1. amorphous In-Ga-Zn oxide (In:Ga:Zn = 1:3:6), O atom (of a hydroxyl; neighbours Ga at 1.88 Å (which has 4 O), Zn at 2.03 Å (4 O); H at 0.985 Å; 0.99 Å from the defect) at interstitial H (charge -1; as a hydroxyl; nearest metals Zn at 2.2 Å, Zn at 2.4 Å, Ga at 2.4 Å, Zn at 2.7 Å and Zn at 2.8 Å): r2SCAN (remark: such values missed their lab check; a learned potential made the glass; metals trap two of the electrons, and in HSE06 such forms are almost never as stable as charge +1; includes a lasting rearrangement of the glass) ¹⁷O C_Q -5.51 MHz, asymmetry η_Q of the quadrupole coupling tensor 0.51
2. elementary step cyclo[CCHCH(O)CH2CH2CH]* → cyclo[CCCH2CH2CH(O)CH]* + H* on the W(110) surface: non-spin-polarized r2SCAN+rVV10//rev-vdW-DF2 in VASP (remark: the same calculation in rev-vdW-DF2 missed its lab check; these minima needn't be the lowest) E_a,fwd (from the adjacent pre-TS minimum) 0.288 eV, reverse E_a from the product-side minimum next to the TS 1.292 eV
3. Pca2_1 HfO2 (101) slab in vacuum (8 cation layers), c-axis polarization, 3 HF added to each side of the slab, in-plane cell area 36 Å²: r2SCAN+rVV10 (remark: not checked against measurements; includes the effect of the field from its faces' net charge; it may have no barrier to the lower form; only metastable) surface excess energy per unit area relative to the parent crystal and gaseous HF at 0 K, averaged over both sides -0.549 J/m2, energy with respect to the bulk monoclinic (P21/c) phase and isolated HF at 0 K -111.2 meV per cation, ΔE above the lowest-energy configuration found for the same film 116 meV per cation
4. dicobalt silicide (space group Pnma, no. 62), random distribution of Co on the Si sublattice, 6.2 per 100 lattice sites, i.e. 19% of the Si sublattice, ferromagnetic initialization, static lattice, directionally averaged: PBEsol + Kubo-Greenwood (remark: may be somewhat high, as the method gives the perfect crystal a resistivity too; unreliable and perhaps mostly an artifact, as the method gives even the perfect crystal a sizable resistivity; the host has few or slow carriers, so it may be off severalfold; functionals differ widely on it; any ferromagnetism of this host is weak, and may not be real) single-spin-channel residual resistivity ρ_0 (spin parallel to the initial magnetisation) 130 uOhm cm, residual electrical resistivity of the down-spin subband alone (initial moments taken as spin up) 380 uOhm cm
5. Ir(111) + 0.25 ML O (fcc hollow, 2×2) + 11.8 F/nm², simulation cell with a 1.02 nm² cross-section parallel to the surface: r2SCAN+rVV10 (remark: a rebuilt layer, which a real surface needn't reach; r2SCAN+rVV10's magnetism here may be an artefact) number of cleaved back bonds in the supercell 15
6. silicon carbide(10-14) surface (space group P6_3mc, no. 186), 4H polytype, 16.5 Å slab, relaxed in the 1×1 cell, cut between atomic planes 0.16 Å apart, with Si outermost on one side and C on the other, on the side cut with C outermost, for the C atom 0.31 Å below the outermost atom: r2SCAN (remark: may depend on the slab's thickness) atomic displacement along the outward surface normal from the bulk-truncated position -0.14 Å, in-plane displacement from the bulk position 0.85 Å, net Bader charge -1.30 e, d_min(C-C) 1.384 Å, local magnetic moment 0.00 μ_B
7. non-crystalline In-Zn oxide of metal composition In:Zn = 1:3, In atom (bonded to 6 O; 2.88 Å from the defect) at interstitial H (charge +1; as a hydroxyl; nearest metals Zn at 2.3 Å, Zn at 2.4 Å, In at 2.6 Å, In at 2.8 Å and In at 2.9 Å): LAK on r2SCAN geometries (remark: such values missed their lab check, which had only other elements; a learned potential made the glass) QCC C_Q for In-115 247 MHz
8. gaseous SF2Br, name: bromodifluorosulfur: G0W0@ωB97X-D3(BJ)//ωB97X-D3(BJ) (remark: not checked against measurements) IE of occupied level 13, numbered from the top with degenerate levels merged 22.5 eV, IE of occupied level 14, numbered from the top with degenerate levels merged 23.3 eV, IE of occupied level 15, numbered from the top with degenerate levels merged 26.7 eV, IE of occupied level 16, numbered from the top with degenerate levels merged 36.8 eV, IE of occupied level 17, numbered from the top with degenerate levels merged 37.3 eV
9. non-crystalline In–Ga–Zn oxide with [In]:[Ga]:[Zn] = 1:2:1, O atom (bonded to 2 Ga and 1 Zn; 3.37 Å from the defect) at an O vacancy holding two H (charge 0; as two H on metals; the missing O was bonded to 2 Ga and 1 Zn; nearest metals Ga at 1.7 Å, Zn at 2.6 Å, Ga at 2.6 Å, Ga at 3.1 Å and Ga at 3.1 Å): HSE06 on r2SCAN geometries (remark: such values missed their lab check; a learned potential made the glass; includes a lasting rearrangement of the glass) ¹⁷O C_Q 5.06 MHz
10. rocksalt lead selenide, P dopant on a Pb site (P_Pb): r2SCAN+rVV10 with HSE06 band edges (remark: this method missed its lab check) highest stable charge q 1 e, minimum stable charge q_min 0.00 e
11. pristine Au(111), ordered monolayer of the sulfonic acid C4H10O3S (R-SO3H → RSO3* + ½ H2, R = butyl): r2SCAN+rVV10 on rev-vdW-DF2 geometries (remark: not checked against measurements; without the herringbone reconstruction; a small difference, which magnifies errors) differential reaction energy per molecule from 3.43 to 3.92 molecules/nm² (negative = favorable) -1.3 eV, differential reaction energy per molecule from 3.92 to 4.58 molecules/nm² (negative = favorable) -0.8 eV
12. interstitial Si near the interface of Si4O5N2 on Si(001), 1.6 Å into the Si from interface 1, bonded to 1 N + 1 O + 1 Si at charge +2, bonded to 2 Si at charge -1, Fermi level at the VBM of Si, against Si: HSE06 (remark: one site in one model; the defect moves or rebonds away from this site; not checked against measurements) defect formation energy E_f for q = +1 2.87 eV, defect formation energy E_f for q = 0 2.01 eV